Relaxed structures from a DFT study of interstitial O near the interface of SiO2 on Si(110)

They can include metastable forms and reference structures, such as a clean host or a free molecule. Learned potentials proposed many of the starting structures, and made any amorphous part.

A periodic cell (H6O74Si152, charge -2), relaxed in r2SCAN:
232
Lattice="10.8886 0 0 0 11.5491 0 -0.1241 0.8352 31.0585" pbc="T T T"
Si 1.514 4.154 0.54
Si 1.486 0.36 0.612
Si 7.9 2.199 0.646
Si 7.935 6.131 0.634
Si 2.854 6.101 0.689
Si 1.423 7.946 0.651
Si 2.71 9.913 0.703
Si 6.605 0.247 0.838
Si 2.884 2.249 0.781
Si 8.04 9.956 0.792
Si 6.653 4.178 0.855
Si 6.651 8.074 0.865
Si 9.488 2.233 2.443
Si 0.015 4.151 2.439
Si 9.499 6.074 2.448
Si -0.002 0.328 2.496
Si 10.866 7.993 2.537
Si 9.519 9.941 2.61
Si 4.057 6.074 2.709
Si 3.974 9.914 2.697
Si 5.329 0.278 2.772
Si 4.036 2.238 2.802
Si 5.387 4.152 2.793
Si 5.364 8.025 2.792
Si 1.277 0.303 4.51
Si 8.173 2.217 4.458
Si 1.27 4.149 4.48
Si 8.178 6.065 4.461
Si 1.279 7.986 4.524
Si 6.804 0.292 4.58
Si 2.622 2.228 4.629
Si 6.823 4.143 4.607
Si 2.638 6.066 4.562
Si 6.817 7.994 4.606
Si 2.619 9.918 4.583
Si 8.171 9.923 4.555
Si 9.486 2.208 6.426
Si 10.839 4.138 6.433
Si 9.484 6.062 6.433
Si 5.413 0.287 6.483
Si 10.845 0.287 6.461
Si 4.045 2.215 6.502
Si 5.422 4.135 6.499
Si 4.044 6.055 6.464
Si 5.415 7.981 6.498
Si 10.845 7.98 6.472
Si 4.042 9.909 6.472
Si 9.495 9.909 6.491
Si 1.335 0.275 8.383
Si 6.763 0.275 8.407
Si 2.694 2.203 8.419
Si 8.126 2.201 8.361
Si 1.327 4.126 8.362
Si 6.766 4.126 8.422
Si 2.698 6.048 8.393
Si 8.124 6.053 8.369
Si 1.335 7.971 8.392
Si 6.76 7.975 8.428
Si 2.698 9.898 8.408
Si 8.125 9.898 8.405
Si 4.049 2.191 10.342
Si 9.495 2.188 10.281
Si -0.034 4.119 10.287
Si 5.412 4.116 10.348
Si 4.052 6.042 10.324
Si 9.493 6.045 10.29
Si -0.022 7.963 10.325
Si 4.049 9.887 10.344
Si 9.502 9.886 10.317
Si -0.028 11.813 10.309
Si 5.41 11.813 10.33
Si 5.415 7.967 10.359
Si 8.138 2.177 12.209
Si 1.325 4.114 12.217
Si 2.696 6.034 12.242
Si 8.143 6.034 12.225
Si 8.158 9.877 12.247
Si 1.326 11.798 12.245
Si 6.784 11.792 12.237
Si 2.678 2.182 12.252
Si 6.781 4.108 12.263
Si 1.328 7.956 12.27
Si 6.782 7.965 12.285
Si 2.693 9.88 12.274
Si 4.068 2.159 14.147
Si 9.517 2.167 14.109
Si -0.025 4.095 14.141
Si 4.081 6.039 14.149
Si 9.495 6.027 14.148
Si 5.416 11.794 14.15
Si 5.416 4.086 14.19
Si -0.022 7.941 14.212
Si 5.419 7.965 14.22
Si 4.034 9.872 14.222
Si 9.502 9.863 14.184
Si -0.021 11.792 14.177
Si 8.217 2.167 16.046
Si 1.456 4.07 15.975
Si 2.723 6.024 16.049
Si 8.08 6.01 16.024
Si 2.779 2.135 16.096
Si 6.782 4.057 16.11
Si 8.084 9.872 16.064
Si 1.329 11.815 16.117
Si 6.788 11.821 16.051
Si 1.29 7.919 16.185
Si 6.716 7.949 16.196
Si 2.658 9.85 16.164
Si 0.177 4.153 17.886
Si 9.498 5.893 17.863
Si 4.131 2.137 18.048
Si 9.64 2.283 17.957
Si 4.04 5.937 17.996
Si 9.426 9.915 17.972
Si 5.442 11.736 17.976
Si 5.482 4.064 18.106
Si 10.683 7.915 18.052
Si 3.996 9.902 18.127
Si -0.037 11.773 18.06
Si 5.305 7.883 18.162
O 8.564 2.712 19.118
H 3.211 2.114 19.222
O 8.601 5.455 19.173
O 1.025 4.3 19.296
O 3.06 5.954 19.306
O 8.538 10.042 19.347
O 6.415 11.601 19.278
O 0.901 11.547 19.379
O 6.402 4.093 19.473
O 3.135 10.185 19.494
O 6.116 7.607 19.572
Si 7.999 4.077 19.816
Si 1.909 5.298 20.24
Si 7.417 10.786 20.256
Si 0.28 7.892 20.361
Si 1.815 10.615 20.363
O 1.02 6.517 20.806
O 1.076 9.236 20.756
H 9.835 7.921 20.978
Si 6.143 8.092 21.129
O 6.669 9.624 21.078
O 8.023 11.88 21.244
O 8.436 4.005 21.323
O 2.557 4.482 21.437
O 2.123 11.443 21.667
O 4.661 8.125 21.775
O 7.052 7.098 22.029
O 3.199 2.075 22.348
O 4.986 4.017 22.385
Si 3.4 3.658 22.531
O 6.396 1.883 22.749
Si 7.645 0.846 22.751
O 9.222 6.018 22.844
Si 2.133 0.965 22.912
Si 8.899 4.391 22.854
O 0.743 1.699 23.166
O 8.87 1.602 23.345
Si 8.155 7.154 23.254
Si 6.096 3.341 23.385
O 10.141 3.618 23.418
Si 4.495 8.331 23.393
O 8.486 8.753 23.374
O 7.15 11.095 23.547
O 7.438 4.203 23.607
O 3.346 9.344 23.76
O 2.948 4.041 24.046
O 4.139 6.863 24.01
O 5.927 8.848 23.96
Si 7.341 9.63 24.146
Si 10.288 1.917 24.158
O 2.706 11.773 24.222
O 0.82 9.835 24.53
Si 2.302 10.232 24.698
H -0.089 11.199 24.689
O 5.345 3.248 24.84
O 7.795 6.815 24.823
O 10.345 12.026 24.99
Si 3.906 3.802 25.335
Si 3.6 6.698 25.529
O 1.997 6.92 25.615
O 10.175 2.72 25.655
O 7.644 9.812 25.729
O 10.236 7.188 25.948
O 4.016 5.234 26.094
Si 8.76 6.531 26.093
H 6.76 12.187 26.18
O 3.259 2.718 26.333
O 8.952 4.956 26.277
O 2.882 10.065 26.26
O 4.344 7.83 26.403
Si 0.789 7.101 26.66
Si 6.824 10.823 26.701
Si 9.445 3.506 26.785
O 5.357 10.236 26.935
Si 4.059 9.306 27.014
O 8.053 7.14 27.43
O 8.106 2.829 27.459
O 1.338 1.381 27.611
Si 2.613 2.348 27.74
O 0.855 5.844 27.684
O 1.053 8.352 27.653
O 10.402 3.684 28.112
O 7.486 10.846 28.191
O 9.833 12.067 28.406
O 2.142 3.697 28.522
O 9.71 9.443 28.502
Si 0.763 4.551 28.607
O 3.849 8.968 28.614
O 3.694 1.552 28.668
Si 0.514 12.168 28.749
Si 7.441 3.41 28.794
O 7.369 5.012 28.79
Si 7.39 6.613 28.784
Si 0.393 9.221 28.808
O 5.909 2.913 28.91
O 5.876 7.174 28.919
O 1.113 10.67 28.942
Si 8.924 10.809 28.86
Si 4.72 8.06 29.617
Si 4.777 2.113 29.709
O 8.278 2.951 30.132
O 8.272 7.061 30.1
O 0.643 1.364 30.202
O 0.561 4.963 30.179
O 0.512 8.538 30.286
O 3.724 7.06 30.437
O 8.803 10.865 30.482
O 5.492 0.936 30.571
H 3.536 10.75 30.629
O 5.462 9.043 30.676
O 4.001 3.086 30.754
H 5.546 5.073 30.807

A periodic cell (H6O74Si152), relaxed in r2SCAN:
232
Lattice="10.8886 0 0 0 11.5491 0 -0.1241 0.8352 31.0585" pbc="T T T"
Si 1.444 0.341 0.64
Si 1.487 4.138 0.558
Si 7.866 2.213 0.699
Si 2.844 6.085 0.678
Si 7.912 6.149 0.658
Si 1.41 7.93 0.673
Si 2.686 9.906 0.721
Si 2.83 2.227 0.833
Si 8.031 9.963 0.819
Si 6.588 0.248 0.858
Si 6.624 4.195 0.882
Si 6.629 8.092 0.88
Si -0.009 4.156 2.449
Si 10.853 0.321 2.513
Si 9.471 2.235 2.465
Si 9.479 6.077 2.462
Si 10.851 7.988 2.552
Si 9.502 9.932 2.633
Si 4.037 6.071 2.706
Si 3.954 9.911 2.709
Si 5.311 0.27 2.786
Si 4.023 2.233 2.821
Si 5.363 4.154 2.815
Si 5.343 8.024 2.801
Si 1.264 0.302 4.516
Si 8.157 2.217 4.474
Si 1.26 4.149 4.483
Si 8.16 6.064 4.472
Si 1.267 7.984 4.534
Si 6.793 0.288 4.589
Si 2.606 2.226 4.641
Si 6.811 4.142 4.617
Si 2.624 6.066 4.564
Si 6.801 7.989 4.613
Si 2.603 9.917 4.592
Si 8.153 9.916 4.57
Si 9.481 2.207 6.434
Si 10.83 4.137 6.435
Si 9.478 6.061 6.434
Si 5.404 0.286 6.488
Si 10.834 0.285 6.465
Si 4.038 2.213 6.506
Si 5.411 4.133 6.504
Si 4.037 6.053 6.462
Si 5.403 7.979 6.502
Si 10.835 7.978 6.477
Si 4.036 9.908 6.471
Si 9.488 9.906 6.497
Si 1.333 0.273 8.381
Si 6.763 0.274 8.406
Si 2.688 2.201 8.418
Si 8.123 2.199 8.366
Si 1.326 4.124 8.358
Si 6.766 4.124 8.417
Si 2.692 6.046 8.388
Si 8.12 6.051 8.365
Si 1.334 7.97 8.388
Si 6.759 7.972 8.424
Si 2.694 9.897 8.403
Si 8.12 9.896 8.407
Si 4.053 2.188 10.331
Si 9.501 2.187 10.282
Si -0.031 4.117 10.284
Si 5.412 4.114 10.334
Si 4.056 6.039 10.311
Si 9.499 6.043 10.277
Si -0.02 7.962 10.318
Si 4.055 9.887 10.328
Si 9.506 9.884 10.31
Si -0.026 11.811 10.306
Si 5.412 11.813 10.326
Si 5.415 7.964 10.352
Si 2.687 2.178 12.238
Si 8.146 2.176 12.21
Si 1.338 4.111 12.207
Si 6.79 4.105 12.238
Si 2.704 6.033 12.228
Si 8.148 6.033 12.203
Si 8.161 9.877 12.235
Si 1.336 11.797 12.236
Si 6.794 11.793 12.229
Si 1.342 7.956 12.254
Si 6.791 7.963 12.271
Si 2.704 9.879 12.252
Si 4.081 2.154 14.128
Si 9.532 2.165 14.112
Si -0.012 4.093 14.129
Si 4.098 6.039 14.128
Si 9.517 6.025 14.11
Si 5.436 11.795 14.145
Si 5.426 4.083 14.154
Si -0.013 7.944 14.187
Si 5.437 7.962 14.209
Si 4.058 9.873 14.186
Si 9.514 9.863 14.162
Si -0.012 11.788 14.166
Si 1.469 4.074 15.964
Si 2.73 6.032 16.018
Si 8.117 6.004 15.986
Si 2.773 2.128 16.063
Si 8.24 2.163 16.058
Si 6.809 4.055 16.055
Si 2.679 9.852 16.11
Si 8.117 9.871 16.052
Si 1.333 11.809 16.108
Si 6.813 11.817 16.051
Si 1.309 7.927 16.15
Si 6.763 7.94 16.174
Si 9.535 5.902 17.823
Si 0.211 4.156 17.887
Si 4.063 5.946 17.94
Si 4.125 2.124 17.998
Si 9.666 2.295 17.977
Si 5.46 4.054 17.991
Si 10.723 7.922 18.033
Si 4.045 9.87 18.036
Si 9.446 9.916 17.967
Si 5.457 11.737 17.964
Si 5.355 7.872 18.12
Si -0.013 11.773 18.07
O 8.589 5.493 19.122
H 3.23 2.131 19.194
O 8.636 2.748 19.193
O 1.065 4.297 19.31
O 3.123 5.957 19.29
O 8.524 10.029 19.335
O 6.402 11.632 19.308
O 6.373 4.08 19.37
O 3.141 10.056 19.401
O 0.936 11.534 19.402
O 6.11 7.642 19.588
Si 7.949 4.125 19.718
Si 1.982 5.293 20.212
Si 7.426 10.8 20.233
Si 0.342 7.866 20.326
Si 1.878 10.545 20.283
O 1.1 6.505 20.823
O 1.103 9.224 20.798
H 9.902 7.881 20.964
Si 6.123 8.151 21.12
O 6.685 9.669 21.12
O 8.084 11.877 21.232
O 8.199 4.177 21.288
O 2.669 4.462 21.406
O 2.355 11.358 21.577
O 4.639 8.205 21.781
O 6.994 7.174 22.1
O 3.436 2.054 22.261
O 5.135 4.032 22.406
Si 3.55 3.659 22.473
Si 7.831 0.824 22.748
Si 2.339 0.954 22.704
Si 8.798 4.592 22.71
O 0.913 1.719 22.766
O 9.229 6.156 22.82
O 6.74 2.003 22.855
O 10.105 3.719 23.035
O 9.266 1.249 23.326
Si 8.116 7.243 23.286
Si 4.461 8.37 23.385
Si 10.504 2.238 23.545
Si 6.22 3.405 23.455
O 8.455 8.828 23.457
O 7.201 11.173 23.595
O 7.534 4.319 23.703
O 3.229 9.329 23.744
O 3.027 3.955 23.99
O 4.116 6.904 24.004
O 5.843 8.973 24.002
O 2.681 11.839 24.147
Si 7.284 9.702 24.2
O 0.791 10.14 24.527
H 0.36 9.289 24.629
Si 2.385 10.335 24.696
O 7.811 6.825 24.845
O 5.42 3.274 24.872
O 0.04 2.344 25.148
Si 3.939 3.777 25.328
Si 3.584 6.711 25.525
O 1.974 6.94 25.625
O 9.62 2.26 25.808
O 7.605 9.876 25.775
O 10.262 7.197 25.916
O 3.991 5.235 26.051
Si 8.795 6.496 26.093
O 9.096 4.904 26.177
O 2.846 10.096 26.241
O 3.287 2.683 26.31
H 6.745 12.243 26.267
O 4.304 7.871 26.381
Si 0.783 7.053 26.712
Si 6.784 10.872 26.775
Si 9.33 3.473 26.882
O 5.296 10.3 26.917
Si 4.034 9.329 27.038
O 8.111 7.064 27.439
O 7.967 2.909 27.523
O 1.335 1.339 27.588
Si 2.621 2.302 27.721
O 0.809 5.785 27.687
O 1.02 8.334 27.66
O 10.43 3.59 28.058
O 7.455 10.839 28.247
O 9.827 12.043 28.384
O 2.148 3.666 28.468
O 9.684 9.436 28.499
Si 0.763 4.485 28.62
O 3.816 8.991 28.614
O 3.687 1.504 28.651
O 7.296 5.057 28.82
Si 7.375 6.653 28.81
Si 0.362 9.202 28.841
Si 0.51 12.15 28.76
O 5.801 2.968 28.949
Si 7.323 3.462 28.888
O 5.876 7.266 28.857
O 1.098 10.644 28.918
Si 8.91 10.803 28.901
Si 4.704 8.084 29.629
Si 4.717 2.093 29.744
O 8.253 7.097 30.111
O 0.643 1.356 30.192
O 8.218 2.98 30.159
O 0.543 4.89 30.17
O 0.485 8.519 30.3
O 3.711 7.061 30.408
O 8.82 10.872 30.509
O 5.487 0.938 30.572
H 3.495 10.764 30.632
O 5.441 9.065 30.679
O 3.905 3.049 30.756
H 5.517 5.064 30.828

A periodic cell (H6O74Si152), relaxed in r2SCAN:
232
Lattice="10.8886 0 0 0 11.5491 0 -0.1241 0.8352 31.0585" pbc="T T T"
Si 1.532 4.103 0.537
Si 1.514 0.326 0.612
Si 7.938 2.162 0.627
Si 7.972 6.087 0.64
Si 2.872 6.054 0.683
Si 1.446 7.908 0.659
Si 2.736 9.876 0.702
Si 6.642 0.212 0.829
Si 2.919 2.209 0.771
Si 6.684 4.138 0.846
Si 8.084 9.927 0.806
Si 6.7 8.039 0.868
Si 9.514 2.204 2.433
Si 0.04 4.12 2.435
Si 9.532 6.045 2.448
Si 0.026 0.304 2.492
Si 0.005 7.965 2.541
Si 9.554 9.915 2.621
Si 4.08 6.045 2.699
Si 4.003 9.889 2.692
Si 5.36 0.252 2.761
Si 4.066 2.21 2.79
Si 5.412 4.125 2.781
Si 5.391 7.998 2.78
Si 8.195 2.199 4.449
Si 1.304 0.286 4.506
Si 1.298 4.13 4.474
Si 8.199 6.046 4.456
Si 1.308 7.968 4.525
Si 6.828 0.274 4.576
Si 2.648 2.209 4.618
Si 6.846 4.125 4.596
Si 2.663 6.047 4.557
Si 6.839 7.974 4.601
Si 2.646 9.901 4.579
Si 8.192 9.904 4.556
Si 9.508 2.199 6.418
Si 10.859 4.128 6.424
Si 9.507 6.053 6.426
Si -0.024 0.278 6.454
Si 5.434 0.279 6.478
Si 4.067 2.206 6.493
Si 5.442 4.126 6.488
Si 4.067 6.046 6.46
Si -0.023 7.971 6.468
Si 5.435 7.973 6.492
Si 4.065 9.901 6.469
Si 9.516 9.9 6.49
Si 1.353 0.276 8.377
Si 6.782 0.276 8.403
Si 2.71 2.204 8.408
Si 8.144 2.201 8.352
Si 1.345 4.126 8.354
Si 6.786 4.126 8.41
Si 2.714 6.048 8.386
Si 8.141 6.054 8.358
Si 1.355 7.973 8.386
Si 6.779 7.975 8.422
Si 2.715 9.899 8.404
Si 8.141 9.899 8.401
Si 4.063 2.2 10.331
Si 9.511 2.198 10.274
Si -0.02 4.129 10.278
Si 5.426 4.126 10.331
Si 4.067 6.051 10.316
Si 9.51 6.056 10.278
Si -0.008 7.974 10.316
Si 4.064 9.898 10.342
Si 9.517 9.896 10.311
Si -0.014 11.822 10.302
Si 5.424 11.823 10.325
Si 5.427 7.977 10.352
Si 2.687 2.199 12.238
Si 8.149 2.195 12.2
Si 1.337 4.133 12.208
Si 6.795 4.127 12.243
Si 2.705 6.054 12.233
Si 8.154 6.056 12.207
Si 8.166 9.896 12.238
Si 1.336 11.816 12.239
Si 6.796 11.812 12.235
Si 1.342 7.977 12.259
Si 6.792 7.984 12.278
Si 2.705 9.9 12.273
Si 4.076 2.183 14.132
Si 9.527 2.192 14.103
Si -0.02 4.124 14.13
Si 4.089 6.068 14.141
Si 9.507 6.061 14.127
Si 5.418 4.113 14.158
Si -0.013 7.976 14.197
Si 5.424 7.995 14.214
Si 4.044 9.904 14.226
Si 9.505 9.891 14.176
Si -0.016 11.815 14.17
Si 5.426 11.821 14.151
Si 8.215 2.199 16.033
Si 1.464 4.105 15.962
Si 2.721 6.065 16.038
Si 8.078 6.052 15.993
Si 2.777 2.164 16.075
Si 6.79 4.094 16.066
Si 8.086 9.905 16.061
Si 1.33 11.848 16.114
Si 6.789 11.853 16.062
Si 1.308 7.967 16.166
Si 6.711 7.988 16.198
Si 2.679 9.898 16.183
Si 9.506 5.939 17.813
Si 9.636 2.327 17.936
Si 0.175 4.19 17.86
Si 4.125 2.18 18.021
Si 5.459 4.11 18.023
Si 4.031 5.982 17.981
Si 10.689 7.959 18.017
Si 9.427 9.959 17.963
Si 5.466 11.798 18.008
Si -0.041 11.82 18.051
Si 5.288 7.936 18.165
Si 4 9.976 18.171
O 8.591 2.762 19.141
O 8.591 5.518 19.13
H 3.219 2.186 19.21
O 0.999 4.332 19.298
O 3.095 5.937 19.334
O 6.444 11.714 19.334
O 6.372 4.134 19.406
O 8.543 10.085 19.357
O 0.866 11.61 19.412
O 6.099 7.664 19.595
O 3.14 10.291 19.557
Si 7.959 4.142 19.717
Si 1.898 5.323 20.22
Si 0.282 7.92 20.306
Si 7.443 10.847 20.258
Si 1.773 10.659 20.365
O 1.028 6.556 20.798
O 1.069 9.262 20.761
H 9.843 7.949 20.947
Si 6.121 8.184 21.121
O 6.665 9.707 21.102
O 8.302 4.132 21.271
O 8.107 11.884 21.306
O 2.486 4.494 21.464
O 1.964 11.456 21.749
O 4.641 8.22 21.796
O 6.998 7.209 22.092
O 3.103 2.093 22.401
O 4.948 3.987 22.354
Si 3.356 3.687 22.531
Si 8.738 4.608 22.731
Si 7.7 0.839 22.789
O 6.611 2.023 22.761
O 9.204 6.166 22.804
Si 2.072 0.978 22.951
O 9.971 3.723 23.252
Si 8.123 7.282 23.277
O 0.693 1.688 23.405
Si 6.088 3.42 23.371
Si 4.466 8.334 23.402
O 8.427 8.88 23.437
O 9.016 1.286 23.583
O 7.371 4.385 23.596
O 7.001 11.174 23.565
O 3.235 9.299 23.767
Si 10.207 2.291 23.975
O 4.133 6.864 24.008
O 2.944 4.064 24.062
O 5.836 8.923 24.055
Si 7.24 9.723 24.188
O 2.629 11.776 24.281
O 0.856 9.749 24.569
O 5.352 3.259 24.816
O 7.836 6.861 24.836
Si 2.419 10.252 24.778
Si 3.912 3.796 25.344
O 0.004 10.571 25.435
Si 3.614 6.683 25.538
O 10.139 2.54 25.581
O 2.011 6.911 25.624
H 10.188 9.926 25.602
O 7.652 9.949 25.743
O 10.279 7.184 25.933
O 9.078 4.891 26.125
O 4.038 5.226 26.101
Si 8.812 6.486 26.079
H 6.697 0.713 26.293
O 3.275 2.679 26.303
O 2.887 10.057 26.314
O 4.351 7.841 26.379
Si 9.474 3.448 26.745
Si 0.814 7.05 26.697
Si 6.801 10.888 26.782
O 5.348 10.245 26.943
Si 4.086 9.276 27.075
O 8.137 2.804 27.408
O 8.121 7.048 27.425
O 1.373 1.326 27.578
Si 2.654 2.292 27.73
O 0.864 5.784 27.682
O 1.06 8.323 27.653
O 10.484 3.595 28.005
O 7.501 10.855 28.237
O 9.872 12.029 28.359
O 2.188 3.65 28.489
O 9.722 9.427 28.469
O 3.739 1.49 28.631
Si 0.802 4.48 28.606
O 3.873 8.917 28.64
O 7.386 4.956 28.716
Si 0.553 12.131 28.748
Si 7.458 3.357 28.773
Si 7.416 6.556 28.785
Si 0.399 9.187 28.83
O 5.934 2.842 28.852
O 5.905 7.142 28.868
O 1.138 10.627 28.919
Si 8.956 10.794 28.889
Si 4.765 7.999 29.64
Si 4.811 2.06 29.696
O 8.309 2.911 30.092
O 8.297 6.996 30.087
O 0.682 1.339 30.178
O 0.567 4.872 30.159
O 0.507 8.506 30.291
O 3.763 7 30.432
O 5.535 0.892 30.547
O 8.876 10.85 30.496
H 3.556 10.713 30.621
O 4.018 3.041 30.71
O 5.523 8.996 30.657
H 5.599 5.036 30.776

A periodic cell (H6O74Si152), relaxed in r2SCAN:
232
Lattice="10.8886 0 0 0 11.5491 0 -0.1241 0.8352 31.0585" pbc="T T T"
Si 1.444 0.341 0.64
Si 1.487 4.138 0.558
Si 7.866 2.212 0.699
Si 2.844 6.085 0.678
Si 7.912 6.149 0.658
Si 1.41 7.929 0.673
Si 2.687 9.906 0.722
Si 2.83 2.227 0.833
Si 8.031 9.963 0.819
Si 6.588 0.248 0.858
Si 6.625 4.194 0.883
Si 6.63 8.092 0.881
Si -0.009 4.156 2.449
Si 10.853 0.321 2.513
Si 9.471 2.235 2.465
Si 9.479 6.077 2.462
Si 10.851 7.988 2.552
Si 9.502 9.932 2.633
Si 4.037 6.071 2.706
Si 3.955 9.91 2.709
Si 5.311 0.27 2.786
Si 4.024 2.232 2.821
Si 5.363 4.154 2.815
Si 5.343 8.024 2.801
Si 1.264 0.302 4.516
Si 8.157 2.216 4.475
Si 1.26 4.149 4.483
Si 8.161 6.064 4.472
Si 1.268 7.984 4.534
Si 6.794 0.288 4.589
Si 2.606 2.225 4.641
Si 6.811 4.141 4.617
Si 2.624 6.066 4.564
Si 6.801 7.989 4.614
Si 2.603 9.917 4.592
Si 8.153 9.916 4.571
Si 9.481 2.206 6.434
Si 10.83 4.136 6.435
Si 9.478 6.06 6.434
Si 5.405 0.286 6.488
Si 10.834 0.285 6.466
Si 4.038 2.212 6.506
Si 5.411 4.133 6.504
Si 4.037 6.053 6.462
Si 5.403 7.979 6.503
Si 10.835 7.978 6.477
Si 4.036 9.908 6.472
Si 9.488 9.906 6.497
Si 1.333 0.273 8.381
Si 6.764 0.274 8.406
Si 2.688 2.201 8.418
Si 8.124 2.199 8.366
Si 1.326 4.124 8.358
Si 6.766 4.124 8.417
Si 2.692 6.046 8.388
Si 8.12 6.051 8.365
Si 1.335 7.97 8.388
Si 6.76 7.972 8.424
Si 2.694 9.897 8.403
Si 8.121 9.896 8.407
Si 4.053 2.188 10.331
Si 9.501 2.187 10.282
Si -0.031 4.117 10.284
Si 5.412 4.114 10.334
Si 4.056 6.039 10.311
Si 9.499 6.043 10.277
Si -0.02 7.962 10.318
Si 4.055 9.887 10.328
Si 9.507 9.884 10.311
Si -0.026 11.811 10.306
Si 5.412 11.812 10.326
Si 5.415 7.964 10.352
Si 2.687 2.178 12.238
Si 8.146 2.176 12.209
Si 1.338 4.11 12.207
Si 6.79 4.105 12.238
Si 2.704 6.033 12.228
Si 8.148 6.033 12.203
Si 8.161 9.877 12.235
Si 1.336 11.797 12.236
Si 6.794 11.793 12.229
Si 1.342 7.956 12.254
Si 6.791 7.963 12.271
Si 2.704 9.879 12.252
Si 4.081 2.154 14.128
Si 9.531 2.165 14.111
Si -0.012 4.093 14.128
Si 4.098 6.039 14.128
Si 9.517 6.024 14.11
Si 5.436 11.795 14.145
Si 5.426 4.083 14.154
Si -0.014 7.944 14.187
Si 5.437 7.962 14.209
Si 4.057 9.873 14.187
Si 9.514 9.863 14.162
Si -0.012 11.788 14.166
Si 1.468 4.074 15.964
Si 2.73 6.032 16.018
Si 8.117 6.004 15.986
Si 2.773 2.128 16.062
Si 8.24 2.163 16.058
Si 6.809 4.056 16.055
Si 2.678 9.852 16.111
Si 8.116 9.871 16.053
Si 1.333 11.809 16.108
Si 6.813 11.817 16.05
Si 1.309 7.927 16.15
Si 6.763 7.94 16.174
Si 9.534 5.901 17.823
Si 0.211 4.155 17.887
Si 4.062 5.946 17.94
Si 4.125 2.124 17.998
Si 9.665 2.294 17.976
Si 5.46 4.054 17.992
Si 10.722 7.921 18.032
Si 4.045 9.87 18.037
Si 9.446 9.917 17.968
Si 5.457 11.737 17.964
Si 5.354 7.872 18.12
Si -0.013 11.773 18.07
O 8.588 5.492 19.122
H 3.229 2.131 19.193
O 8.634 2.747 19.191
O 1.065 4.296 19.309
O 3.122 5.957 19.29
O 8.524 10.03 19.336
O 6.402 11.632 19.308
O 6.372 4.081 19.372
O 3.141 10.057 19.402
O 0.936 11.535 19.402
O 6.109 7.643 19.589
Si 7.949 4.125 19.718
Si 1.981 5.292 20.212
Si 7.426 10.8 20.233
Si 0.341 7.865 20.325
Si 1.877 10.545 20.283
O 1.098 6.505 20.822
O 1.102 9.223 20.797
H 9.901 7.88 20.963
Si 6.123 8.152 21.12
O 6.685 9.669 21.12
O 8.083 11.878 21.232
O 8.204 4.173 21.287
O 2.667 4.462 21.406
O 2.352 11.356 21.58
O 4.639 8.206 21.782
O 6.993 7.174 22.1
O 3.434 2.054 22.259
O 5.134 4.031 22.405
Si 3.548 3.658 22.473
Si 7.83 0.824 22.749
Si 2.337 0.953 22.705
Si 8.798 4.592 22.71
O 0.912 1.719 22.767
O 9.228 6.157 22.818
O 6.739 2.003 22.856
O 10.104 3.72 23.04
O 9.264 1.25 23.328
Si 8.115 7.244 23.286
Si 4.461 8.371 23.386
Si 10.503 2.238 23.548
Si 6.218 3.405 23.454
O 8.455 8.828 23.457
O 7.2 11.173 23.595
O 7.532 4.321 23.701
O 3.23 9.332 23.746
O 3.025 3.955 23.99
O 4.114 6.905 24.004
O 5.844 8.972 24.003
O 2.68 11.841 24.149
Si 7.284 9.702 24.2
O 0.791 10.141 24.526
H 0.361 9.289 24.623
Si 2.386 10.336 24.697
O 7.81 6.825 24.845
O 5.42 3.275 24.872
O 0.041 2.342 25.15
Si 3.938 3.778 25.328
Si 3.583 6.711 25.525
O 1.972 6.941 25.624
O 9.62 2.259 25.809
O 7.606 9.876 25.776
O 10.261 7.196 25.916
O 3.988 5.235 26.051
Si 8.794 6.496 26.093
O 9.095 4.903 26.176
O 2.845 10.097 26.242
O 3.287 2.683 26.31
H 6.746 12.243 26.266
O 4.303 7.871 26.381
Si 0.782 7.053 26.712
Si 6.784 10.873 26.775
Si 9.33 3.473 26.882
O 5.295 10.3 26.916
Si 4.034 9.329 27.039
O 8.11 7.064 27.439
O 7.967 2.909 27.523
O 1.335 1.339 27.588
Si 2.621 2.302 27.721
O 0.81 5.785 27.687
O 1.019 8.334 27.66
O 10.429 3.591 28.058
O 7.455 10.84 28.248
O 9.827 12.043 28.385
O 2.148 3.666 28.468
O 9.684 9.436 28.5
Si 0.764 4.485 28.62
O 3.817 8.992 28.615
O 3.687 1.504 28.651
O 7.296 5.056 28.82
Si 7.374 6.652 28.81
Si 0.362 9.202 28.841
Si 0.51 12.15 28.761
O 5.801 2.968 28.95
Si 7.323 3.462 28.888
O 5.875 7.266 28.857
O 1.098 10.643 28.919
Si 8.91 10.803 28.901
Si 4.705 8.084 29.629
Si 4.717 2.093 29.744
O 8.253 7.096 30.112
O 0.643 1.356 30.193
O 8.218 2.98 30.159
O 0.544 4.89 30.17
O 0.485 8.519 30.3
O 3.712 7.061 30.409
O 8.82 10.872 30.509
O 5.487 0.938 30.572
H 3.496 10.764 30.632
O 5.442 9.064 30.68
O 3.905 3.048 30.756
H 5.518 5.064 30.829
